Calculated properties

Task: estimate the MACE-MPA-0 (machine-learned potential) result for MgCuPdZn in F4̄3m.
Answer: incompressibility 93 GPa